Computed values

Crystal	Case	Theory	Remark	EB(Ru 3d5/2) − EB(substrate Ru 3d5/2) [eV]
clean RuAl(110)	surface Ru atom (bonded to 6 Al and 4 Ru, and to C and Si of the adsorbate; 0.3 Å above the adsorbate-free surface's top heavy atom) beside reacted SiMe3F (split into C2H6FSi (on Ru) and CH3 (on Ru)), adsorbed at a surface density of 1.00 × 10¹⁴ per cm²	PBEsol ΔSCF on r2SCAN+rVV10 geometries	its lab check passed, but had no case like this; other products may be lower	0.43